Calculated properties

compound & symmetry & system & experiment & theory & remark & result \\
\hline
intermetallic LaHg & P4/mmm, no. 123 & cadmium replacing mercury, doped with 12.5% cadmium and biaxially strained by +3% in the (001) plane & - & DFT (PBEsol) & - & N(E) within ~0.4 eV of E$_F$ 1.108 states/eV per atom \\
ordered Cd$_{0.5}$Zn$_{0.5}$Te & P3m1, no. 156 & (11$\bar{2}$0) surface, film thickness 9.0 Å & - & DFT (PBE) & - & surface energy per unit area 0.16 J/m2 \\
6H-lead diiodide & - & tellurium replacing iodine (site 3 of 6), site fraction 1/24 & - & r²SCAN+rVV10 & - & unit-cell edge length a 4.533 Å; lattice parameter c 21.23 Å; ⟨d$_{NN}$⟩ (dopant site, 3-fold coordination) 3.110 Å; per-atom volume change ΔV/V$_0$ -1.022 % \\
hafnium tantalum oxide (HfTa$_2$O$_6$) & I4/mmm, no. 139 & (100) surface, film thickness 5.3 Å & - & revPBE & - & N(E) within ~0.2 eV of E$_F$ 0.611 states/eV per atom \\
chromium sulfur bromide (CrSBr) & Pmmn, no. 59 & - & - & DFT-LDA & - & V/N 20.9 Å³ per atom \\
ordered Si$_{1.5}$Ge$_{0.5}$C & Imm2, no. 44 & (100) surface, film thickness 9.4 Å & - & DFT (PBEsol) & - & electron affinity (EA) 4.80 eV \\
ordered W$_{0.5}$Mo$_{0.5}$S$_2$ & P$\bar{6}$m2, no. 187 & vanadium replacing tungsten, site fraction 1/4 & - & vdW-DF-C09 & doubtful: it includes the strain energy of another functional's geometry & energy of substitution -0.27 eV \\
strontium calcium magnesium fluoride (Sr$_2$CaMgF$_8$) & I4/mmm, no. 139 & - & - & r2SCAN meta-GGA & doubtful: it includes the strain energy of another functional's geometry & E$_f$ -4.01 eV/atom \\
ScTaO4 & P21 & - & - & DFT (PBE) & doubtful: it includes the strain energy of another functional's geometry & E$_f$ -3.20 eV/atom \\
TiSiC$_2$ & R3m, no. 160 & - & - & MS2 & - & calculated largest E$_g$ near the Fermi energy 1.469 eV; calculated gap between the highest occupied and lowest unoccupied levels 1.469 eV \\
RuCuAl4 & I422 & (100) surface, 11.9 Å film & - & r2SCAN meta-GGA & - & mean distance to the closest neighbouring atom 2.479 Å; film thickness measured between the outermost atomic centers 9.937 Å; separation of the closest pair of atoms 2.413 Å \\
ScNi2Si2 & I4/mmm & neutral Ni-on-Si antisite, 25-atom cell, from the pure elements & - & MACE-MPA-0 (machine-learned potential) & - & energy of formation 1.36 eV \\
zinc-blende SiGe & F-43m & (110) surface, 5.9 Å film, hydrogen-capped & Si0.5Ge0.5 (alloy, amorphous): optical gap = 1.45 eV (film, hydrogenated a-Si,Ge:H, about 50 at.% Ge, glow discharge, Tauc plot) & DFT-LDA & - & calculated band gap E$_g$ 1.42 eV \\
antimony oxysulfide (Sb$_2$OS$_2$) & C2/m, no. 12 & two-dimensional crystal, 1L & - & HSE06@PBE & - & ionisation energy 5.85 eV \\
1T-tin(IV) selenide & - & two-dimensional crystal, 2L & - & r²SCAN+D3(BJ) & - & energy of cleavage 0.30 J/m2 \\
aluminum vanadium carbide (AlVC$_2$) & P3m1, no. 156 & zinc replacing aluminum (4-fold site), (0001) biaxial strain ε$_∥$ = +2% (ordered-cell indexing), 25% Zn & - & r2SCAN meta-GGA & - & N(E) within ~0.4 eV of E$_F$ 0.321 states/eV per atom \\